Simulation summary

We ran ωB97M-V//PBE0-D3(BJ) on the gas-phase reaction GeMe3(NiPr2) → GeHMe3 + iPrN=CMe2 (remark: not checked against measurements) and found that its one-step activation enthalpy at 298 K is 294.5 kJ/mol, its ΔG^‡ for one step at 298 K, 1 bar is 295 kJ/mol, its ΔG^‡ for one step at 500 K, 1 bar is 296 kJ/mol and its ΔG^‡ for one step at 700 K, 1 bar is 297 kJ/mol.
When an isolated system of one neutral phosphorus atom and one neutral barium atom (ΔE = E_pair − ΣE_atom, lowest electronic state identified) is calculated with scalar-relativistic PBE0 (remark: not checked against measurements), the energy relative to the separated atoms at R = 0.6 Å is 880.7 eV, the energy relative to the separated atoms at R = 0.7 Å is 532.3 eV, the energy relative to the separated atoms at R = 0.8 Å is 340.1 eV, the energy relative to the separated atoms at R = 0.9 Å is 230.7 eV, the energy relative to the separated atoms at R = 1 Å is 160.8 eV and the energy relative to the separated atoms at R = 1.1 Å is 111.0 eV.
When aluminum in an interstitial position in diamond-cubic germanium [Fd-3m] (N_defect = 1e20 cm^-3, charge state +1, free-carrier scattering omitted) is calculated with HSE06 (partly with r2SCAN force constants) + T-matrix and Boltzmann transport (remark: the same calculation in r2SCAN missed its lab check on dopants that give free carriers; from a small supercell, whose images affect the defect strongly), the average phonon-defect scattering rate at 0.5 THz due to force-constant changes only is 0.018 ns⁻¹, the average phonon-defect scattering rate at 1 THz due to force-constant changes only is 0.27 ns⁻¹, the average phonon-defect scattering rate at 1.5 THz due to force-constant changes only is 2.2 ns⁻¹, the average phonon-defect scattering rate at 2 THz due to force-constant changes only is 39 ns⁻¹, the average phonon-defect scattering rate at 3 THz due to force-constant changes only is 40 ns⁻¹ and the average phonon-defect scattering rate at 4 THz due to force-constant changes only is 60 ns⁻¹.
We ran PBE0-D3(BJ) on the gas-phase reaction ZrCp(NMe2)3 + HF → ZrF(NMe2)3 + CpH (remark: not checked against measurements) and found that its reaction enthalpy at 298 K is -31.8 kJ/mol and its reaction entropy at 298 K and 1 bar is 46 J/(mol K).
We ran RPBE on r2SCAN geometries on one impact of a neutral 25 eV H atom on Si(100)-(2×1), with one Br on each dimer atom (incident along the normal, on a line that passes 0.93 Å from Br 2.1 Å above the top and 0.70 Å from Si at the top, slab at 0 K, at the moment of the greatest force on the projectile) (remark: not checked against measurements; one trajectory, not a mean) and found that its PE vs. resting slab + distant projectile is 4.52 eV.
We ran r2SCAN+rVV10//rev-vdW-DF2 on SiClF2/δ-Ni2Si(100) (Ni-terminated, axes b < a < c) (remark: the same calculation in rev-vdW-DF2 missed its lab check) and found that its reaction energy of formation from gaseous HF, SiH4, HCl and H2 is -5.06 eV.
We ran ωB97M-V//ωB97X-D3(BJ) on the gas-phase ion-pair formation e⁻ + SiEt(NMe2)2 → Si(NMe2)2⁺ + C2H5⁻ + e⁻ (remark: not checked against measurements) and found that its thermochemical onset at 0 K is 9.28 eV.
When a lone Ru adatom on the Pt-alloyed Mo(110) surface, with Pt in 25% of top-layer sites is calculated with r2SCAN+rVV10 (remark: not checked against measurements; the added element's arrangement is assumed), the minimum activation energy for surface diffusion by hopping is 0.988 eV and the adatom–surface atom exchange barrier, Eex is 0.970 eV.
When the dissociation of TiI⁺ in vacuum into a neutral titanium atom and a singly charged iodine cation is calculated with ωB97M-V//ωB97X-D3(BJ) (remark: not checked against measurements; includes a large, rough spin-orbit shift; a ground state's spin is unsure), the energy change on dissociation at 0 K is 6.34 eV.
When the reaction In* + 3 F* + 2 HCOOH(g) → In vacancy + InF(HCOO)2(g) + 2 HF(g) at a top In atom (originally bonded to 6 F) on InF3(01-12) (1.17 nm² cell) is calculated with HSE06-D3(BJ)//r2SCAN+rVV10 (remark: r2SCAN+rVV10 missed its lab check on which materials etch), the energy of the overall reaction per atom removed is 3.82 eV.
We ran r2SCAN+rVV10 on an F atom (in F5Mo; bonded to Mo) of the adsorbed product of the step MoF6 → MoF5* + F* on bare Co(0001) (coverage 1.19 per nm²) (remark: the product may have lower forms) and found that its length of the F–Mo bond is 1.86 Å and its height relative to the topmost heavy atom of the surface before adsorption is 3.9 Å.
We ran r2SCAN+rVV10 on a gain peak (mostly the O-H stretch of OH bonded to two Al; the lower in wavenumber of 2 such) in the infrared difference spectrum (after less before, reacting groups only, field normal to the surface, 20 cm-1 line width) of the step O-H* + O-HfCl3* → (O)2HfCl2* + HCl (earlier: HfCl4 binds at O-H and loses Cl as HCl) on hydroxylated α-Al2O3(0001) surface with 15.3 bridging OH groups per nm² (slab model with a cell area of 1.4 nm²) (remark: such values missed their lab check in r2SCAN+rVV10; the product may have lower forms) and found that its harmonic frequency is 3775 cm⁻¹.
When Hf0.5Zr0.5O2 (Pca2₁) doped with Ti at 6.25% of the cation sublattice ((001)-oriented film at -2% biaxial strain, single Hf15Zr15Ti2O64 special quasirandom structure) is calculated with r2SCAN+rVV10, the ⟨Z*⟩ of Ti is 5.20 e, the ⟨Z*⟩ of Hf is 5.28 e, the ⟨Z*⟩ of Zr is 5.36 e and the ⟨Z*⟩ of O is -2.66 e.
When an O atom (bonded to 3 In; 2.68 Å from the defect) at an O vacancy holding two H (charge +2; as one H on metal and a hydroxyl; the missing O was bonded to 3 In and 1 Zn; nearest metals In at 1.9 Å, In at 2.3 Å, Zn at 2.6 Å, In at 2.8 Å and In at 3.4 Å) in amorphous In-Ga-Zn oxide (In:Ga:Zn = 10:1:1) is calculated with HSE06 on r2SCAN geometries (remark: such values missed their lab check; a learned potential made the glass), the nuclear quadrupole coupling constant C_Q of ¹⁷O is 0.78 MHz.
When Al-doped InGaZnO4 (R3m, 11.1% of Ga sites substituted, 1.4×10²¹ cm⁻³) (crystal with Ga and Zn in separate layers, periodic array of neutral dopants, at the undoped r2SCAN lattice, site symmetry m) is calculated with r²SCAN (remark: not checked against measurements; the cell's shape limits the site symmetry), the avg. NN bond length at the Al atom is 1.868 Å, the min. NN distance of Al is 1.840 Å, the d_max(Al–NN) is 1.916 Å, the displacement Δr of Al relative to the host lattice site is 0.01 Å and the average nearest-neighbor distance of the replaced atom in the undoped crystal is 1.932 Å.
We ran harmonic transition-state theory on rev-vdW-DF2 on the reaction C6H6* → cyclo[CCHCHCHCHCH]* + H* on Cu(111) (remark: this method missed its lab check on barriers) and found that its log10(kf/s⁻¹) at 200 °C is -2.5, its log10(kf/s⁻¹) at 300 °C is 0.1, its log10(kf/s⁻¹) at 400 °C is 2.0, its log10 of the site-normalized backward rate constant in s⁻¹ at unit coverages, 300 °C is 7.8 and its log10 of the reactive sticking coefficient at 300 °C is -10.2.